formula	case	theory	remark	segregation energy at the most stable site, relative to the most stable site in bulk Ru (negative = bound) [eV]
Co at the (11-23)[1-100] symmetric tilt grain boundary in hcp Ru	1.21 solute atoms per nm²	GGA-PBEsol	the same calculation in r2SCAN missed its lab check	-0.24